Computed values

crystal	symmetry	case	method	remark	result
K3La2V3O12	C2/c	-	r²SCAN	-	bulk elastic modulus 42 GPa
(011)-oriented AuAl surface	Pnma	-	r²SCAN	-	work function Φ 4.24 eV
Ca2MgSi3	Pnnm	-	GGA-PBEsol	-	bulk elastic modulus 59 GPa
Ca7Mg2N6	C2/m	-	r2SCAN+U	-	shear modulus 44 GPa; E-modulus 113 GPa
germanium arsenide	C2/c	In_Ge	the study of a defect (r2SCAN+rVV10, against HSE06's band edges)	-	defect formation energy (DFE) with EF at the center of the band gap, under defect-favoring growth conditions 0.59 eV
Tl2HgCdInTa3O14	P-1	-	r2SCAN+rVV10	-	mass density 9.38 g/cm^3; E_hull (compound itself excluded from the hull) 25 meV/atom; cohesive energy Ec 5.46 eV atom⁻¹
Ni4Ga3Sb	Im-3m	(110) surface	RPBE	relaxed again to a volume 9% larger than its try's	H adsorption energy (RPBE) 0.03 eV
Zn2AlO2(BO3)	Pbam	-	r²SCAN	-	enthalpy of formation -2.36 eV atom⁻¹